Computed values

Sc-terminated ScSi(010) with one Si atom 2.1 Å below the surface replaced by Ru (cell axes ordered c < a < b) was studied in rev-vdW-DF2 (remark: run without spin, though it may be magnetic), where its height of Ru relative to the top atomic plane of the clean surface equals -1.97 Å, its deviation of the ruthenium atom from the regular lattice position equals 0.11 Å, its r(Ru–nearest Si) equals 2.47 Å, its r(Ru–nearest Sc) equals 2.73 Å, its partial charge on Ru from Bader analysis equals -1.93 e and its maximum host-atom displacement Δr_max equals 0.08 Å.